First-principles data

Compound  Symmetry  Case  Method  Remark  Result
Sn<sub>3</sub>GaC<sub>3</sub>N  Pm  -  HSE06  -  E<sub>form</sub> 0.53 eV per atom
potassium hexafluoropalladate(IV)  P-3m1  -  DD-r2SCANH  -  theoretical E<sub>gap</sub> 7.34 eV
SnRbH<sub>2</sub>  C2  -  PBEsol  -  m<sub>e</sub>* 0.43 mₑ
LiScBaSSe<sub>2</sub>  Cmcm  +2% biaxial strain in the (100) plane  PBEsol  without LO-TO splitting  highest Γ-point phonon frequency 442 cm^-1